DFT results

At the r²SCAN+rVV10 level, MgCdZn2Se4 (R3m) shows a formation energy of -0.93 eV per atom. At the r2SCAN level, the (101) surface of CdAl3PbAs5 (P1) shows a surface energy of 0.68 J/m². At the r²SCAN+U level, the (110) surface of CuVO3 (C2/c) (on: cation) shows an adsorption energy of CO on a metal or metalloid ion of -0.99 eV, an adsorption energy of H2O on a metal or metalloid ion of -0.73 eV and an adsorption energy of CO on a metal or metalloid ion less that of H2O of -0.26 eV. At the r2SCAN level, Ta2Ni3Pd3 (#11) shows a bulk modulus of 234 GPa.